At the HSE06 level, oxygen vacancy in amorphous mixed In–Ga oxide, metal ratio In:Ga = 1:5 (simulation cell of 180 atoms, sample ID 6, Fermi level at the conduction band bottom, energies vs. ½O2) (remark: a learned potential made the glass; not checked against measurements; corrected for the glass's own relaxation) shows an E_form,min + E_mig (long-range), charge +2 of 4.70 eV. According to DD-PBE0, V_O defect in amorphous In-Ga-Zn oxide, In/Ga/Zn = 10/1/1 (simulation cell of 177 atoms, sample ID 2, Fermi level at the conduction band bottom, energies vs. ½O2) (remark: a learned potential made the glass; not checked against measurements; the highest saddle's energy is only estimated) has an E_form,min + E_mig (long-range), charge +2 of 3.02 eV.